| crystal | space group | method | average volume per atom [Å^3/atom] |
|---|---|---|---|
| rhombohedral Hg1 Se3 Te2 Zn4 | R3m | HISS | 26 |